Calculated properties

Formula; Space group; Case; Method; Remark; Result; observed
B2C4Hf3Sc2; P63/mmc, hexagonal; -; r²SCAN; -; magnetic moment 0.00 μB/atom; -
CuZnSc2GaO6; C2/m; -; HSE; -; theoretical band gap 2.95 eV; -
Li3Cd28VSe32; R3m; -; r2SCAN+rVV10; -; volume 27.9 Å³/atom; -
Ba4FeMo3O16; P-4; element: O; r2SCAN+U; -; energy of a vacancy of O in a face 0.55 eV; -
Cd3InMgNaO6; C2, monoclinic; vacancy on the O sublattice (VO); the study of a defect in HSE06 (with r2SCAN's lattice and size correction); -; defect's donor level by HSE06, below the conduction-band bottom 0.09 eV; -
Ca3Pb8S14Sr3; Pm, monoclinic; -; r2SCAN+rVV10; -; "density 5.70 g/cm³; energy above competing phases 21 meV/atom; cohesive energy 4.29 eV/atom"; -
C4NTi4W; Cmcm, orthorhombic; -; r²SCAN; -; formation energy -1.04 eV/atom; -
Li2CdSiS4; Pmn21; (120) surface; r²SCAN; -; surface energy 0.33 J/m2; -
HfNb12Se25; Pm, monoclinic; -; r2SCAN+rVV10; the magnetic order is undecided; magnetic moment 0.19 μB/atom; -
CHf2Sb2; P-3m1, trigonal; -; r²SCAN; -; "shear modulus 30 GPa; Young's modulus 75 GPa"; -
(100)-oriented MgSe3Sr2 surface; Cmc21, orthorhombic; -; r2SCAN+rVV10; -; surface energy 0.48 J/m2; -
TiRu2OsAl2; P-3m1; -; RPBE; +0.94 eV on another face; adsorption energy of H less that of O by RPBE 0.46 eV; -
BaBeSiO2F4; P21; -; r²SCAN; -; formation energy -3.60 eV/atom; -
NiHf3S6; I41/amd; -; r²SCAN; -; magnetic moment 0.00 μB/atom; -
BiInO3; Pnma; -; HSE; -; "theoretical least direct gap 3.87 eV; theoretical band gap with spin-orbit coupling 3.42 eV"; -
ordered Hg0.8Zn0.2Te; R3m, rhombohedral; -; r2SCAN+rVV10; -; magnetic moment 0.00 μB/atom; -
PrNiGe3; Cmmm; -; r²SCAN; -; formation energy -0.62 eV/atom; -
Ge2H2Si5; Aem2, orthorhombic; -; r2SCAN+D4; -; bulk modulus 26 GPa; -
thallium indium sulfide; P212121, orthorhombic; -; r2SCAN+rVV10; -; formation energy -0.66 eV/atom; -
AgF6Li; R-3, rhombohedral; -; r2SCAN+rVV10; -; bulk modulus 34 GPa; -
ordered GeSe0.25S0.75; P-1, triclinic; -; r2SCAN+rVV10; -; volume 21.8 Å³/atom; -
(103)-oriented Bi2Pd2Sr surface; I4/mmm, tetragonal; -; GGA-PBEsol; -; work function 3.80 eV; -
AlSb; Pnnm; -; r2SCAN+rVV10; -; formation energy -0.15 eV/atom; AlSb (F-43m): formation enthalpy = -50.2 kJ/mol
Ir8Pt2Be3Ga7; P4mm; -; r²SCAN; -; formation energy -0.52 eV/atom; -
MgRbSb; P4/nmm, tetragonal; gap: HSE06, wavelength: 589, thickness: 500; r²SCAN; -; theoretical Kane energy of the transition across the least direct gap 0.00 eV; -
CoFeN; P4mm, tetragonal; -; r²SCAN; -; bulk modulus 177 GPa; -
(110)-oriented AgCsSTe2Zr surface; P21/m, monoclinic; -; r2SCAN+rVV10; -; surface energy 0.48 J/m2; -
Hf3OZn; Cmcm, orthorhombic; -; r²SCAN; -; "shear modulus 89 GPa; Young's modulus 226 GPa"; -
BaAg2SiS4; I-42m; (211) surface; r2SCAN+rVV10; -; surface energy 0.65 J/m2; -
AlBr2Cl4Rh; C2/c, monoclinic; -; HSE; -; theoretical band gap 3.21 eV; -
Fe4NiSn4; C2/m, monoclinic; -; r²SCAN; -; "largest atomic moment 2.85 μB; magnetisation 0.81 T; size of the spin polarisation at Fermi level 25 %"; -
PdSeSr2; R-3m, rhombohedral; -; r²SCAN; -; bulk modulus 41 GPa; -